Computed values

Crystal, Symmetry, System, Functional, Remark, Result
baddeleyite-type HfO2, -, "Lu(Hf)-V(O) pair, most stable geometry for each charge state", DD-r2SCAN, the supercell may bias an open shell's anisotropy; not checked against measurements, lowest principal value of the elastic dipole (positive if it expands the crystal) (charge 0) 2.3 eV; middle principal value of the elastic dipole (positive if it expands the crystal) (charge 0) 2.9 eV; highest principal value of the elastic dipole (positive if it expands the crystal) (charge 0) 5.6 eV
3C-SiC, -, "Al(Si)-B(Si) pair, most stable geometry for each charge state", HSE, not checked against measurements, "lowest principal value of the elastic dipole (positive if it expands the crystal) (charge -1, Fermi level at the valence band top) -6.7 eV; middle principal value of the elastic dipole (positive if it expands the crystal) (charge -1, Fermi level at the valence band top) -2.8 eV; highest principal value of the elastic dipole (positive if it expands the crystal) (charge -1, Fermi level at the valence band top) -1.7 eV"
zinc-blende GaAs, F-43m, "Ga(As)-V(As) pair, most stable geometry for each charge state", HSE, -, lowest principal value of the elastic dipole (positive if it expands the crystal) (charge 0) -11.4 eV; middle principal value of the elastic dipole (positive if it expands the crystal) (charge 0) -1.2 eV; highest principal value of the elastic dipole (positive if it expands the crystal) (charge 0) 4.0 eV
beta-Ga2O3, C2/m, "N(O)-Zn(Ga) pair, most stable geometry for each charge state", HSE, not checked against measurements, lowest principal value of the elastic dipole (positive if it expands the crystal) (charge 0) -3.3 eV; middle principal value of the elastic dipole (positive if it expands the crystal) (charge 0) 7.5 eV; highest principal value of the elastic dipole (positive if it expands the crystal) (charge 0) 12.4 eV
wurtzite AlN, -, "Li(Al)-Mg(Al) pair, most stable geometry for each charge state", r²SCAN, not checked against measurements, "lowest principal value of the elastic dipole (positive if it expands the crystal) (charge -1, Fermi level at the valence band top) 1.4 eV; middle principal value of the elastic dipole (positive if it expands the crystal) (charge -1, Fermi level at the valence band top) 15.4 eV; highest principal value of the elastic dipole (positive if it expands the crystal) (charge -1, Fermi level at the valence band top) 19.2 eV"
α-Al2O3, R-3c, "C(Al)-Hf(Al) pair, most stable geometry for each charge state", r²SCAN, not checked against measurements, "lowest principal value of the elastic dipole (positive if it expands the crystal) (charge +2, Fermi level at the valence band top) 13.0 eV; middle principal value of the elastic dipole (positive if it expands the crystal) (charge +2, Fermi level at the valence band top) 13.0 eV; highest principal value of the elastic dipole (positive if it expands the crystal) (charge +2, Fermi level at the valence band top) 35.4 eV"
alpha-quartz SiO2, P3221, "C on O's site next to S on O's site, in its lowest form at each charge", DD-r2SCAN, not checked against measurements, lowest principal value of the elastic dipole (positive if it expands the crystal) (charge 0) -3.3 eV; middle principal value of the elastic dipole (positive if it expands the crystal) (charge 0) 5.8 eV; highest principal value of the elastic dipole (positive if it expands the crystal) (charge 0) 7.2 eV